Sr2MnZnO2Se2 (space group Cm) was studied in DFT-r2SCAN (remark: doubtful), where its hole conductivity effective mass (directional harmonic mean) equals 1.137 m_e.

Within DFT (LDA), Ba2AuInO4 (space group P4/mmm, tetragonal) (remark: doubtful) is found to have a hole conductivity effective mass (directional harmonic mean) of 0.615 m_e.

CdMgZnTe3 (space group Cc, monoclinic) was studied in DFT-PBEsol, where its hole conductivity effective mass (directional harmonic mean) equals 0.242 m_e, its modulus of rigidity (Hill average) equals 15.55 GPa, its modulus of elasticity (Hill average) equals 41.52 GPa, its maximum zone-centre phonon frequency ω_max of the modelled cell equals 255.9 cm^-1, its mixing energy relative to CdZn2Te3 and CdMg2Te3 in the Cc structure equals 5.177 meV/atom and its polycrystalline Poisson's ratio ν (Hill average) equals 0.335.

HgZn7Se8 (space group P3m1, trigonal) was studied in DFT-r2SCAN, where its hole conductivity effective mass (directional harmonic mean) equals 0.390 m_e.

Rb4Au4Se2TeS (space group Imm2, orthorhombic) was studied in DFT-PBEsol, where its hole conductivity effective mass (directional harmonic mean) equals 0.704 m_e, its maximum zone-centre phonon frequency ω_max of the modelled cell equals 330.4 cm^-1 and its mixing energy relative to Rb2Au2SeTe and Rb2Au2SeS in the Amm2 structure equals 1.029 meV/atom.

Li2TiF6 (space group P-31m) was studied in DFT-r2SCAN (remark: doubtful), where its hole conductivity effective mass (directional harmonic mean) equals 2.148 m_e.

Within r²SCAN+D3(BJ)-ATM, AgHgPO4 (space group Pc) (remark: doubtful) is found to have a hole conductivity effective mass (directional harmonic mean) of 3.144 m_e.

Cs3ClI2 (space group P-3m1, trigonal) was studied in AM05, where its hole conductivity effective mass (directional harmonic mean) equals 1.864 m_e.

BaMgBiBr (space group R-3m) was studied in DFT-r2SCAN, where its hole conductivity effective mass (directional harmonic mean) equals 0.387 m_e.

Within DFT-PBEsol, NaZnP (space group P63/mmc, hexagonal) is found to have a hole conductivity effective mass (directional harmonic mean) of 0.202 m_e, a modulus of rigidity (Hill average) of 30.03 GPa, a modulus of elasticity (Hill average) of 73.61 GPa, an elastic stiffness coefficient c11 of 152.8 GPa and an elastic stiffness coefficient c12 of 51.36 GPa.

Cd3Zn2STe4 (space group Cm) was studied in PBEsol+D3(BJ), where its hole conductivity effective mass (directional harmonic mean) equals 0.156 m_e.

Na2Cu2SSe (space group Amm2) was studied in DFT-PBEsol, where its hole conductivity effective mass (directional harmonic mean) equals 0.941 m_e.

Within MS-B86bl, LaAg2GaS4 (space group I-4, tetragonal) is found to have a hole conductivity effective mass (directional harmonic mean) of 1.948 m_e.

CsCaAt3 (space group P63/mmc, hexagonal) was studied in DFT-PBEsol, where its hole conductivity effective mass (directional harmonic mean) equals 0.757 m_e, its elastic stiffness coefficient c11 equals 22.24 GPa, its elastic stiffness coefficient c12 equals 8.13 GPa, its elastic stiffness coefficient c13 equals 4.27 GPa and its elastic stiffness coefficient c33 equals 20.31 GPa.

Rb2Li2GeO4 (space group C2/m, monoclinic) was studied in DFT-r2SCAN, where its hole conductivity effective mass (directional harmonic mean) equals 2.024 m_e.

Within DFT (LDA), Ca2ScTaO6 (space group P4/mmm) (remark: doubtful) is found to have a hole conductivity effective mass (directional harmonic mean) of 0.735 m_e.

SrMg4S3O2 (space group Cm, monoclinic) was studied in DFT-r2SCAN (remark: doubtful), where its hole conductivity effective mass (directional harmonic mean) equals 0.796 m_e.

Ag2CdZrS4 (space group I-42m, tetragonal) was studied in DFT-PBEsol, where its hole conductivity effective mass (directional harmonic mean) equals 1.463 m_e, its modulus of rigidity (Hill average) equals 9.48 GPa, its modulus of elasticity (Hill average) equals 27.08 GPa, its elastic stiffness coefficient c11 equals 75.00 GPa and its elastic stiffness coefficient c12 equals 63.79 GPa.

Cs2AgBiBr6 (space group Fm-3m, cubic) was studied in DFT (LDA), where its hole conductivity effective mass (directional harmonic mean) equals 0.366 m_e.

Within DFT-r2SCAN, Pb2AlNbO6 (space group Pmm2) is found to have a hole conductivity effective mass (directional harmonic mean) of 0.514 m_e.

Within DFT-PBEsol, CsLuO2 (space group P63/mmc, hexagonal) is found to have a hole conductivity effective mass (directional harmonic mean) of 1.067 m_e, a modulus of rigidity (Hill average) of 48.38 GPa, a modulus of elasticity (Hill average) of 123.6 GPa, an elastic stiffness coefficient c11 of 202.6 GPa and an elastic stiffness coefficient c12 of 57.94 GPa.

Cd5S4Te (space group I-4, tetragonal) was studied in DFT-r2SCAN, where its hole conductivity effective mass (directional harmonic mean) equals 0.341 m_e.

Within DFT-r2SCAN, B4PAsSb2 (space group Amm2, orthorhombic) is found to have a hole conductivity effective mass (directional harmonic mean) of 0.219 m_e.

Within vdW-DF2, K2CaHfS4 (space group P2/m, monoclinic) is found to have a hole conductivity effective mass (directional harmonic mean) of 0.606 m_e.

Al4AsP3 (space group Amm2) was studied in HLE17, where its hole conductivity effective mass (directional harmonic mean) equals 0.422 m_e.

Within TPSS, In2Al4AsP3Sb2 (space group C2, monoclinic) is found to have a hole conductivity effective mass (directional harmonic mean) of 0.317 m_e.

LiSbSe2 (space group R-3m, rhombohedral) was studied in GAM (remark: doubtful), where its hole conductivity effective mass (directional harmonic mean) equals 0.760 m_e.

Al2BP3 (space group I-4m2, tetragonal) was studied in DFT (LDA), where its hole conductivity effective mass (directional harmonic mean) equals 0.333 m_e.

Within HLE17, Sr2CaSnTe4 (space group P2/m) is found to have a hole conductivity effective mass (directional harmonic mean) of 0.829 m_e.

Y2Ga2AlN5 (space group R3m) was studied in DFT-PBEsol, where its hole conductivity effective mass (directional harmonic mean) equals 1.825 m_e.

PbZnSe2 (space group Cm, monoclinic) was studied in WC (remark: doubtful), where its hole conductivity effective mass (directional harmonic mean) equals 0.400 m_e.

H2InBr5 (space group P1) was studied in rev-vdW-DF2, where its hole conductivity effective mass (directional harmonic mean) equals 1.251 m_e.